{"compound": "Hf at the Mo Σ3 (112) symmetric tilt GB with [11̄0] tilt axis (bcc)", "system": "one segregated atom for every 0.73 nm² of boundary", "method": "r²SCAN", "remark": "this method missed its lab check", "segregation energy from a substitutional site in bulk Mo (negative if bound) (most stable site) [eV]": -0.04}